Simulation summary

potassium copper gold oxide KCu2AuO4 (P4/mmm)
functional: a learned potential, on a structure that the potential relaxed and DFT didn't
volume by a learned potential, on a structure that it relaxed and DFT didn't: 14.93 Å³ per atom
formation energy by a learned potential, on a structure that it relaxed and DFT didn't: -0.704 eV per atom
energy above rivals by a learned potential, on a structure that it relaxed and DFT didn't: 118 meV per atom